Calculated properties

| Formula | Symmetry | Case | Functional | Remark | Result |
|---|---|---|---|---|---|
| pristine copper (111) substrate | - | As atom (bonded to 3 Cl, and to Cu of the surface) of intact adsorbed AsCl3, adsorbed at a surface density of 1.14 × 10¹⁴ per cm² | RPBE ΔSCF on r2SCAN+rVV10 geometries | its lab check passed, but had no case like this; its calibration, in a metal, may not carry over; at best metastable, as a reacted form is lower | binding energy Eb of the arsenic 3d5/2 level with respect to the Fermi energy after calibration to one experimental line 43.06 eV |
| orthorhombic tantalum rhodium telluride TaRhTe4 | #31 | r2SCAN-relaxed structure, a < b < c | r2SCAN + Boltzmann transport with a constant mean free path | not checked against measurements; without dispersion, so weakly bound layers or chains may lie too far apart; its Fermi surface is small, so slight doping could change this greatly | relative resistivity change in a transverse magnetic field (orbital effect, averaged over three axes, B times mean free path of 100 T nm) 4.5 %; relative resistivity change in a transverse magnetic field (orbital effect, averaged over three axes, B times mean free path of 1000 T nm) 180 %; relative resistivity change from orbital motion in a longitudinal magnetic field, averaged over three axes at Bℓ = 100 T nm 0.99 %; relative resistivity change from orbital motion in a longitudinal magnetic field, averaged over three axes at Bℓ = 1000 T nm 7.0 % |